DFT results

Compound  Space group  System  Functional  Remark  Result
orthorhombic CoGe$_{4}$Ni  Fmmm, orthorhombic  substitutional aluminum impurity at the germanium site, 1 in 16  DFT-LDA  -  electronic DOS in a window of about ±0.4 eV centered on the Fermi energy 0.394 states/eV per atom
hexagonal IrSnZr  P$\bar{6}$2c, hexagonal  substitutional cadmium impurity at the tin site, 1 in 12  r2SCAN+SOC  -  electronic DOS in a window of about ±0.4 eV centered on the Fermi energy 0.378 states/eV per atom
monoclinic Fe$_{4}$Ir$_{3}$Ni  C2/m, monoclinic  substitutional osmium impurity at the iron site, 1 in 16  GGA-PBEsol  not the ground state  electronic DOS in a window of about ±0.4 eV centered on the Fermi energy 1.213 states/eV per atom; spin polarisation in the vicinity of the Fermi level 9.12 %; total spin moment per cell 34.39 μ_B; largest single-site spin moment (m$_{max}$) 2.334 μ_B
delta-Al$_{3}$FeSi$_{2}$  Pbcn, orthorhombic  -  MS-B86bl  -  electronic DOS in a window of about ±0.4 eV centered on the Fermi energy 0.263 states/eV per atom
infinite-layer CuO$_{2}$Sr  P4/mmm, tetragonal  -  MS-B86bl  -  electronic DOS in a window of about ±0.4 eV centered on the Fermi energy 0.176 states/eV per atom
hexagonal BaBiPt  P$\bar{6}$m2, hexagonal  substitutional cesium impurity at the barium site, 1 in 8  r2SCAN meta-GGA  -  electronic DOS in a window of about ±0.4 eV centered on the Fermi energy 0.587 states/eV per atom
CaMg4Ir  Pmma  neutral Ca-on-Ir antisite, 24-atom cell  mBEEF  -  electronic DOS in a window of about ±0.4 eV centered on the Fermi energy 0.547 states/eV per atom
cubic Ba$_{2}$MgO$_{6}$Ru  Fm$\bar{3}$m, cubic  substitutional tin impurity at the magnesium site, 1 in 4  r2SCAN+rVV10  not the ground state  electronic DOS in a window of about ±0.4 eV centered on the Fermi energy 0.247 states/eV per atom; spin polarisation in the vicinity of the Fermi level 97.77 %; total spin moment per cell 10 μ_B; largest single-site spin moment (m$_{max}$) 1.432 μ_B